Computed values

formula	case	theory	remark	quadrupole coupling C_Q of ¹⁷O [MHz]
amorphous-phase InGaZnO₄	O atom (bonded to 1 In, 1 Ga and 1 Zn; 3.53 Å from the defect) at an O vacancy holding two H (charge 0; as two H on metals; the missing O was bonded to 2 Ga and 1 Zn; nearest metals Ga at 1.9 Å, Zn at 2.1 Å, Ga at 2.5 Å, Ga at 3.1 Å and Zn at 3.4 Å)	LAK on r²SCAN geometries	such values missed their lab check; a learned potential made the glass	4.74